First-principles data

HSE06+D3 run on BeAl2SiS6 (space group Cmc21) finished: magnetization M = 0.00 Bohr magnetons per atom
r²SCAN run on Mg3Ta3W2Au4 (space group P4/mmm) finished: magnetization M = 0.00 Bohr magnetons per atom
r²SCAN run on La3YNi2Ti2O12 (space group P-1) finished: magnetization M = 0.00 Bohr magnetons per atom
r²SCAN run on Pt2ThSe4 (space group I41/a) finished: magnetization M = 0.00 Bohr magnetons per atom
r²SCAN run on HoS2 (space group P4/nmm) (remark: 4f moments left out) finished: magnetization M = 0.00 Bohr magnetons per atom
r²SCAN run on SnAs2 (space group Pnma) finished: magnetization M = 0.00 Bohr magnetons per atom
r2SCAN+rVV10 run on K2CuInSb2 (space group Ibam) finished: magnetization M = 0.00 Bohr magnetons per atom
r²SCAN run on Ba2Ta5Nb10O32 (space group P-1) finished: magnetization M = 0.00 Bohr magnetons per atom
r²SCAN run on Pb3MgSe2S2 (space group I4/mmm) finished: magnetization M = 0.00 Bohr magnetons per atom
r2SCAN+rVV10 run on Cs2BiSb (space group P21) finished: magnetization M = 0.00 Bohr magnetons per atom
r²SCAN run on YScO2(O2) (space group Cm) finished: magnetization M = 0.00 Bohr magnetons per atom
r²SCAN run on YZr3Mn4Fe16 (space group P-43m) finished: magnetization M = 2.07 Bohr magnetons per atom
r2SCAN+rVV10 run on RbLi2I2Br (space group Imm2) finished: magnetization M = 0.00 Bohr magnetons per atom
r2SCAN+rVV10 run on LaIn5I8 (space group I-4) finished: magnetization M = 0.00 Bohr magnetons per atom
r2SCAN+rVV10 run on AgGaHfS4 (space group Imma) finished: magnetization M = 0.00 Bohr magnetons per atom
r²SCAN run on NaBi3 (space group Pmmm) finished: magnetization M = 0.00 Bohr magnetons per atom